{"compound": "VWMo", "space_group": "I4mm", "method": "r²SCAN", "closest V–Mo contact distance [angstrom]": 2.67, "closest V–W contact distance [angstrom]": 2.68}
{"compound": "Tl2SrGeI6", "space_group": "R3", "method": "r2SCAN+rVV10", "closest Ge–I contact distance [angstrom]": 2.99, "closest Sr–I contact distance [angstrom]": 3.22, "closest Tl–I contact distance [angstrom]": 3.45}
{"compound": "IrMg4Pd2", "space_group": "R-3m, rhombohedral", "method": "r²SCAN", "optical absorption per unit volume of a small spherical particle in water between 400 and 700 nm [μm²/μm³]": 24, "optical absorption per unit volume of a small spherical particle in water between 700 and 1350 nm [μm²/μm³]": 5.0}
{"compound": "C12H12CoO6", "space_group": "P21/c", "method": "r2SCAN+rVV10", "computed direct band gap [eV]": 1.14}
{"compound": "CaF5In", "space_group": "C2/c, monoclinic", "method": "r²SCAN", "average QTAIM atomic volume of Ca [Å3]": 12.0, "average QTAIM atomic volume of In [Å3]": 11.3, "average QTAIM atomic volume of F [Å3]": 17.3}
{"compound": "Ba3Fe2O9Pt", "space_group": "P63mc, hexagonal", "method": "r2SCAN+U", "pressure derivative of the band gap [meV/GPa]": 9.8, "computed derivative of the band gap with respect to ln V [eV]": -1.24, "computed slope of the minimum direct gap vs. ln(V/V_0) [eV]": -1.24, "log-log slope of magnetic moment versus volume": 0.50, "bulk modulus B [GPa]": 127}
{"compound": "NiRuV6", "space_group": "Pm-3, cubic", "system": "99Ru Mössbauer spectrum", "method": "r²SCAN", "Ru isomer shift δ (vs. Ru metal) [mm/s]": 0.41, "eQV_zz(Ru) [mm/s]": 0.00}
{"compound": "Na3UPu2S6", "space_group": "C2/m", "method": "r²SCAN", "J_s [T]": 0.53}
{"compound": "Cl12GePu7", "space_group": "R-3, rhombohedral", "method": "r2SCAN+U", "closest Pu–Cl contact distance [angstrom]": 2.85, "closest Pu–Ge contact distance [angstrom]": 2.92}
{"compound": "LaZn2GaGe", "space_group": "P4/nmm", "method": "r²SCAN", "ρλ figure of merit along the worst transport axis [×10⁻¹⁶ Ω m²]": 69.5}
{"compound": "N2TaZr3", "space_group": "Cmcm, orthorhombic", "method": "r²SCAN", "ρ_calc [g/cc]": 8.70}
{"compound": "Nb6RhIr", "space_group": "Pm-3", "method": "r²SCAN", "ε_1 at 633 nm": -5.2, "imaginary part of the relative permittivity at 633 nm": 37}
{"compound": "AcBi2Rb3Se6", "space_group": "C2/m, monoclinic", "method": "r2SCAN shifted to the HSE06 gap with spin–orbit coupling", "computed absorption onset relative to the band gap [eV]": 0.09, "optical absorption edge at 10 μm⁻¹ (direct transitions only) [eV]": 2.32, "absorption coefficient at 589 nm from direct transitions [per μm]": 0.00, "ideal PCE at 0.5 μm absorber thickness (direct transitions only) [%]": 18.4}
{"compound": "Sc3Ni8Al", "space_group": "R3m", "method": "r²SCAN", "V_zz at the Al nucleus [×10²¹ V/m²]": -0.06, "η_Q(Al)": 0.00, "magnitude of e²qQ/h at the Al site [MHz]": 0.199, "highest zero-field quadrupole resonance frequency of the Al nuclei [MHz]": 0.060}
{"compound": "CuAg6", "space_group": "C2/m", "method": "r²SCAN", "electronic DOS at the Fermi energy [per eV per atom]": 0.27}
{"compound": "O6PdRaTe", "space_group": "P312, trigonal", "method": "r2SCAN shifted to the HSE06 gap", "refractive index for 589 nm light polarised normal to the c axis": 2.25, "refractive index along the c axis at 589 nm": 2.04}